Calculated properties

Task: estimate the r2SCAN result for the interface between W3Ga and Al2O3 (remark: a learned potential made the glass).
Answer: work function of the parted electrode 4.324 eV and unrelaxed work of separation 1.356 J/m²

Q: What does r2SCAN give for largely disordered MgZr on amorphous HfO2 with 4.5 O/nm² between them (remark: a learned potential made the glass)?
A: The work function of the parted electrode is 3.572 eV.

Task: estimate the r2SCAN result for the interface between crystalline TaTc and HfO2, with 4.5 O/nm² at the interface (remark: a learned potential made the glass).
Answer: work function of the parted electrode 4.742 eV and unrelaxed work of separation 3.022 J/m²

Task: estimate the r2SCAN result for the interface between crystalline Zr3WN4 and ZrO2, with 4.5 O/nm² at the interface (remark: a learned potential made the glass).
Answer: work function of the parted electrode 5.509 eV

Task: estimate the r2SCAN result for crystalline Mo3AlN4 on amorphous HfO2 with 7 O/nm² between them (remark: a learned potential made the glass).
Answer: work function of the parted electrode 5.120 eV

Q: What does r2SCAN give for CaCo on amorphous HfO2 (remark: a learned potential made the glass)?
A: The work function of the parted electrode is 2.791 eV and the unrelaxed work of separation is 2.396 J/m².

Q: What does r2SCAN give for the interface between LaMg and ZrO2 (remark: a learned potential made the glass)?
A: The work function of the parted electrode is 2.874 eV.

Task: estimate the r2SCAN result for largely disordered AlPt on amorphous ZrO2 (remark: a learned potential made the glass).
Answer: work function of the parted electrode 4.468 eV and unrelaxed work of separation 2.783 J/m²

Q: What does r2SCAN give for the interface between crystalline Nb3TiN4 and HfO2 (remark: a learned potential made the glass)?
A: The work function of the parted electrode is 2.808 eV and the unrelaxed work of separation is 2.237 J/m².

Task: estimate the r2SCAN result for the interface between Cr3Pt and Al2O3 (remark: a learned potential made the glass).
Answer: work function of the parted electrode 4.172 eV and unrelaxed work of separation 2.292 J/m²

Task: estimate the r2SCAN result for largely disordered CdRe on amorphous HfO2 with 2 O/nm² between them (remark: a learned potential made the glass).
Answer: work function of the parted electrode 4.718 eV and unrelaxed work of separation 2.257 J/m²

Q: What does r2SCAN give for the interface between crystalline Mo3HfN4 and ZrO2, with 2 O/nm² at the interface (remark: a learned potential made the glass)?
A: The work function of the parted electrode is 5.182 eV and the unrelaxed work of separation is 4.237 J/m².

Task: estimate the r2SCAN result for crystalline V3WN4 on amorphous HfO2 with 7 O/nm² between them (remark: a learned potential made the glass).
Answer: work function of the parted electrode 6.546 eV

Q: What does r2SCAN give for the interface between AlSc and Al2O3 (remark: a learned potential made the glass)?
A: The work function of the parted electrode is 3.092 eV and the unrelaxed work of separation is 2.845 J/m².

Q: What does r2SCAN give for the interface between largely disordered Zn and ZrO2, with 7 O/nm² at the interface (remark: a learned potential made the glass)?
A: The work function of the parted electrode is 4.796 eV.

Task: estimate the r2SCAN result for the interface between crystalline Ag3Re and HfO2, with 2 O/nm² at the interface (remark: a learned potential made the glass).
Answer: work function of the parted electrode 5.213 eV and unrelaxed work of separation 1.690 J/m²

Task: estimate the r2SCAN result for the interface between largely disordered AlNi and HfO2, with 2 O/nm² at the interface (remark: a learned potential made the glass).
Answer: work function of the parted electrode 4.908 eV and unrelaxed work of separation 3.369 J/m²

Task: estimate the r2SCAN result for the interface between largely disordered NiTa and HfO2, with 4.5 O/nm² at the interface (remark: a learned potential made the glass).
Answer: work function of the parted electrode 4.740 eV

Q: What does r2SCAN give for the interface between W3Ni and ZrO2 (remark: a learned potential made the glass)?
A: The work function of the parted electrode is 4.372 eV and the unrelaxed work of separation is 2.899 J/m².

Q: What does r2SCAN give for the interface between Rh3Ru and HfO2 (remark: a learned potential made the glass)?
A: The work function of the parted electrode is 4.723 eV and the unrelaxed work of separation is 1.664 J/m².

Task: estimate the r2SCAN result for the interface between Mn and Al2O3 (remark: a learned potential made the glass).
Answer: work function of the parted electrode 4.251 eV and unrelaxed work of separation 2.231 J/m²

Q: What does r2SCAN give for the interface between crystalline Ti3AlN4 and Al2O3, with 4.5 O/nm² at the interface (remark: a learned potential made the glass)?
A: The work function of the parted electrode is 5.870 eV.

Task: estimate the r2SCAN result for the interface between crystalline Ir3Pd and ZrO2 (remark: a learned potential made the glass).
Answer: work function of the parted electrode 5.449 eV and unrelaxed work of separation 1.347 J/m²

Q: What does r2SCAN give for the interface between Ni and ZrO2 (remark: a learned potential made the glass)?
A: The work function of the parted electrode is 4.381 eV and the unrelaxed work of separation is 1.944 J/m².